DFT results

cubic CsHgBr3 in Pm-3m, at 0.5 GPa by DFT-LDA => density of states within about 0.2 eV of the Fermi level 0.162 states/eV per atom
rhombohedral Ta5AlSiC3 in R3m by vdW-DF-C09 => density of states within about 0.2 eV of the Fermi level 0.342 states/eV per atom